According to r2SCAN+rVV10, monoclinic Mn₅C₂ (space group C2/c) (without spin polarization) has an enthalpy of formation of 0.20 eV atom⁻¹.